Computed values

Compound	Case	Functional	Remark	a-axis lattice constant [angstrom]
(Si, C)-codoped rock-salt Al0.75Sc0.25N with 4.17% of the cations replaced by Si and 4.17% of the anions by C	unstressed, disorder represented by a single Al34Sc12Si2C2N46 quasirandom cell	DFT (LDA)	not checked against measurements	4.140